Simulation summary

Formula, Space group, Case, Method, Remark, Result
ordered AlAs0.25P0.75, P-43m, -0.75% (111) biaxial strain, GGA-PBE, -, "strain energy per atom 1.395 meV atom⁻¹; average in-plane normal stress (+ tensile, − compressive) -1.350 GPa"
Al3 As1 Bi3 In1, Cm, "biaxially strained by +2.4% in the (001) plane, cell otherwise fixed", r²SCAN, -, "strain energy per atom 11.72 meV atom⁻¹; average in-plane normal stress (+ tensile, − compressive) 2.393 GPa"
Co2 Ni1 Ti1, P4/mmm, +1.6% (100) biaxial strain, MACE-MPA-0 (machine-learned potential), -, "strain energy per atom 5.760 meV atom⁻¹; average in-plane normal stress (+ tensile, − compressive) 4.670 GPa"
Sc6AlInN8, P2/m, "+1% uniaxial strain along [010], other dimensions held", PET-OMAD-S (machine-learned potential), -, strain energy per atom 1.359 meV atom⁻¹; applied uniaxial stress (σ > 0 for tension) 3.910 GPa
Sc3In2Al3N8, Cm, +0.75% biaxial strain in the (010) plane, PET-OMat-S (machine-learned potential), -, "strain energy per atom 1.143 meV atom⁻¹; average in-plane normal stress (+ tensile, − compressive) 2.159 GPa"
Al2 Sn2 Sr3, Immm, +1.5% (001) biaxial strain, MACE-MPA-0 (machine-learned potential), -, "strain energy per atom 3.215 meV atom⁻¹; average in-plane normal stress (+ tensile, − compressive) 1.053 GPa"
As3 Ga2 In1, I-4m2, +2.4% (001) biaxial strain, PET-OMAD-S (machine-learned potential), -, "strain energy per atom 7.009 meV atom⁻¹; average in-plane normal stress (+ tensile, − compressive) 1.887 GPa"
ordered Mg0.25Zn0.75O, P-43m, uniaxially strained by -1.5% along [001], PET-MAD-S 1.6+D3(BJ) (machine-learned potential), -, strain energy per atom 0.385 meV atom⁻¹; applied uniaxial stress (σ > 0 for tension) -0.694 GPa
Cu4 Ni1 Zn5, P4/mmm, -1.6% (001) biaxial strain, GGA-PBE, doubtful, strain energy per atom 0.295 meV atom⁻¹
ordered Hg0.5Zn0.5Se0.5Te0.5, R3m, +2.4% (0001) biaxial strain, PBEsol+D3(BJ), -, "strain energy per atom 9.066 meV atom⁻¹; average in-plane normal stress (+ tensile, − compressive) 2.197 GPa"
hcp Co, -, +1.2% (0001) biaxial strain, SevenNet-0 (machine-learned potential), -, "strain energy per atom 2.258 meV atom⁻¹; average in-plane normal stress (+ tensile, − compressive) 2.897 GPa"
ordered Sn0.5Si0.5O2, Cmmm, +2.4% (001) biaxial strain, GGA-PBEsol, -, "strain energy per atom 13.37 meV atom⁻¹; average in-plane normal stress (+ tensile, − compressive) 8.785 GPa"
Nb2 O10 Ta1 V1, Amm2, -1% (100) biaxial strain, GGA-PBEsol, -, "strain energy per atom 2.565 meV atom⁻¹; average in-plane normal stress (+ tensile, − compressive) -2.175 GPa"
F6 Rb2 Sn1, P-3, "[0001], [1-100] shear strain component = +1.8%", PET-OMat-S (machine-learned potential), -, strain energy per atom 0.134 meV atom⁻¹; τ 0.138 GPa
VO2(B), C2/m, -1% (100) biaxial strain, MACE-MPA-0 (machine-learned potential), -, "strain energy per atom 1.589 meV atom⁻¹; average in-plane normal stress (+ tensile, − compressive) -2.116 GPa"
Sr2GaTaO6, I4/m, -0.5% biaxial strain in the (001) plane, GGA-PBE, -, "strain energy per atom 0.558 meV atom⁻¹; average in-plane normal stress (+ tensile, − compressive) -1.221 GPa"
ordered Hf0.25Zr0.75O2, P-42m, -1% (001) biaxial strain, GGA-PBEsol, -, "strain energy per atom 4.339 meV atom⁻¹; average in-plane normal stress (+ tensile, − compressive) -5.972 GPa"
PtV2P2Br2, C2/m, "+2% uniaxial strain along [100], other dimensions held", SevenNet-l3i5 (machine-learned potential), -, strain energy per atom 3.798 meV atom⁻¹; applied uniaxial stress (σ > 0 for tension) 3.059 GPa
Bi3 Ni4 Sb1, P-6m2, uniaxially strained by +3% along [1-100], PET-MAD-S 1.6 (machine-learned potential), -, strain energy per atom 5.800 meV atom⁻¹; applied uniaxial stress (σ > 0 for tension) 3.287 GPa
WMoS4, -, "sheet, +2% uniaxial strain in its plane, at right angles to a shortest lattice vector", Stillinger-Weber (force field), -, strain energy per atom 3.819 meV atom⁻¹; uniaxial stress (tension positive) 2.134 N/m
In1 N3 Sc2, P4/mmm, "+4.5% strain along the [001] axis, no transverse cell relaxation", r²SCAN, -, strain energy per atom 21.20 meV atom⁻¹; applied uniaxial stress (σ > 0 for tension) 11.60 GPa
CdZnSSe, Cm, +3% biaxial strain in the (010) plane, Stillinger-Weber (force field), -, "strain energy per atom 16.77 meV atom⁻¹; average in-plane normal stress (+ tensile, − compressive) 3.672 GPa"
ordered In0.75Ga0.25Se, P3m1, uniaxially strained by -0.5% along [0001], LDA, -, strain energy per atom 0.107 meV atom⁻¹; applied uniaxial stress (σ > 0 for tension) -0.176 GPa
Cl6 Sn1 Tl2, Fm-3m, -3.6% (001) biaxial strain, MACE-MPA-0 (machine-learned potential), -, "strain energy per atom 4.599 meV atom⁻¹; average in-plane normal stress (+ tensile, − compressive) -0.808 GPa"
O6 Ru1 Sr2 Ti1, I4/m, -0.5% (001) biaxial strain, MACE-MPA-0 (machine-learned potential), -, "strain energy per atom 0.453 meV atom⁻¹; average in-plane normal stress (+ tensile, − compressive) -1.179 GPa"
ordered In0.75Al0.25N, Pm, uniaxially strained by -2% along [100], PET-OMAD-S (machine-learned potential), -, strain energy per atom 3.736 meV atom⁻¹; applied uniaxial stress (σ > 0 for tension) -4.131 GPa
B2 Fe1 Ni1, Amm2, -0.5% (001) biaxial strain, PET-OMat-S (machine-learned potential), -, "strain energy per atom 0.487 meV atom⁻¹; average in-plane normal stress (+ tensile, − compressive) -2.023 GPa"
O1 Zn1, P4/mmm, "biaxially strained by +2.4% in the (001) plane, cell otherwise fixed", LDA, -, strain energy per atom 24.79 meV atom⁻¹
ordered Sn0.5Si0.5Ge4C, Cm, -0.8% (010) biaxial strain, PET-MAD-S 1.6 (machine-learned potential), -, "strain energy per atom 1.399 meV atom⁻¹; average in-plane normal stress (+ tensile, − compressive) -1.476 GPa"
ordered W0.5Mo0.5Ni, Pmm2, "biaxially strained by +1.6% in the (100) plane, cell otherwise fixed", PET-OMat-S (machine-learned potential), -, "strain energy per atom 10.66 meV atom⁻¹; average in-plane normal stress (+ tensile, − compressive) 7.985 GPa"
cubic Ti2C, -, -2% (001) biaxial strain, GFN1-xTB (tight binding), -, "strain energy per atom 9.878 meV atom⁻¹; average in-plane normal stress (+ tensile, − compressive) -6.660 GPa"
Cu1 S2 Ta1, P6_3mc, +1.5% (0001) biaxial strain, PET-OMAD-S (machine-learned potential), -, "strain energy per atom 4.300 meV atom⁻¹; average in-plane normal stress (+ tensile, − compressive) 2.918 GPa"